Calculations on C6H3I3 (space group P212121) with HSE06+D3 yield a longest C–neighbour distance in the first coordination sphere of 1.389 Å.
Calculations on orthorhombic CI3F (space group Pnma) with r2SCAN+D3(BJ) yield a longest C–neighbour distance in the first coordination sphere of 1.348 Å.
Calculations on monoclinic C6H9N3S2 (space group P21) ((001) plane strained biaxially by -1.5%) with rVV10 yield a longest C–neighbour distance in the first coordination sphere of 1.687 Å and a lattice strain Δd/d_0 of the (001) planes of 0.061 %.
Calculations on C2H3N (space group P21/c) (at 6 GPa) with r2SCAN+D3(BJ) yield a longest C–neighbour distance in the first coordination sphere of 1.152 Å and a volume change of -21.64 %.
With r2SCAN+D3(BJ), we obtain for octafluoronaphthalene (C10F8) (under an applied pressure of 1 GPa) a longest C–neighbour distance in the first coordination sphere of 1.433 Å and a volume change of -7.040 %.
Calculations on triclinic Sn4Ge10SiC (space group P1) with r2SCAN meta-GGA yield a longest C–neighbour distance in the first coordination sphere of 2.275 Å.
Calculations on orthorhombic Hf3NbCN2 (space group Imm2) (under uniaxial strain of -1% in the [001] direction) with r2SCAN meta-GGA yield a longest C–neighbour distance in the first coordination sphere of 2.283 Å and a mean transverse strain ε_trans of 0.231 %.
Calculations on monoclinic C2H6Se6 (space group P21/c) (under an applied pressure of 6 GPa) with r2SCAN+D3(BJ) yield a longest C–neighbour distance in the first coordination sphere of 1.425 Å and a volume change of -27.28 %.
Calculations on monoclinic C6H4BrNO (space group P21) (under an applied pressure of 8 GPa) with HSE06+D3 yield a longest C–neighbour distance in the first coordination sphere of 1.401 Å and a volume change of -28.97 %.
Calculations on orthorhombic Al4CO4 (space group Cmc21) (under uniaxial strain of -0.5% in the [100] direction) with HSE06 hybrid DFT yield a longest C–neighbour distance in the first coordination sphere of 1.953 Å and a mean transverse strain ε_trans of 0.177 %.
With HSE06+D3, we obtain for triclinic C6H7FO3 (space group P1) a longest C–neighbour distance in the first coordination sphere of 1.090 Å.
Calculations on monoclinic C5H5NO3S (space group P21/c) with r2SCAN+D3(BJ) yield a longest C–neighbour distance in the first coordination sphere of 1.388 Å.